Simulation summary

SevenNet-l3i5 (machine-learned potential) gives BaTaAs2 [P63/mmc] a volume of 25.5 Å³ per atom.